Zr3PtN (space group Cmcm), (110) surface plane, 6.4 Å film; DFT (PBEsol); vacuum work function 3.38 eV
Cs4KAu5 (space group P4/mmm); DFT (PBEsol); stiffness matrix element C33 24.89 GPa; stiffness matrix element C44 10.00 GPa; Voigt-Reuss-Hill Poisson ratio ν_VRH 0.263; longitudinal wave velocity of the polycrystalline aggregate 1.914 km s⁻¹; vt (polycrystal) 1.085 km s⁻¹; Debye temperature (elastic) 110.0 K
NbAuAl (space group P-6m2), (11-20) surface plane, 10.9 Å film; r2SCAN+D3(BJ)+SOC (remark: doubtful: the smearing may have much effect on the result); vacuum work function 4.66 eV
EuCoRuSi2 (space group I-4m2); DFT (PBEsol); compression modulus 129 GPa